Simulation summary

compound; space group; case; theory; remark; result
Ti6GaBSb; P-6; uniaxial strain ε = +1% along [0001]; r²SCAN; -; DOS near E_F (about ±0.2 eV) 0.623 states/eV per atom
K3SbTe4; R3c; uniaxial strain ε = -0.8% along [11-20]; PBE; -; calculated minimum vertical band gap 0.399 eV
IrCo; P63/mmc; +3.6% biaxial strain parallel to (0001), zero out-of-plane strain; PBE; not the ground state; "DOS near E_F (about ±0.2 eV) 1.539 states/eV per atom; average band velocity magnitude at E_F 2.817 10⁵ m/s; DOS spin polarization near E_F -22.28 %; maximum site-projected spin moment 1.782 Bohr magnetons; strain-induced change in total energy 61.79 meV per atom; average in-plane normal stress (+ tensile, − compressive) 18.89 GPa"
MgCdZnO3; P3m1; uniaxial strain ε = +4.5% along [0001]; PBE+D3; -; "strain-induced change in total energy 13.29 meV per atom; σ_uniaxial (tensile > 0) 7.413 GPa"